vdW-DF-cx predicts that TiBr$_3$Cl (P2) (remark: doubtful) has a harmonic average of the effective mass of holes over crystal directions of 1.807 m0.